First-principles data

HSE06 hybrid DFT gives vacancy-assisted diffusion of substitutional C on N sites in hexagonal BN (P6<sub>3</sub>/mmc) (q=0) an energy barrier for three-dimensional migration of 6.14 eV and a highest TS energy among impurity hops of 5.23 eV.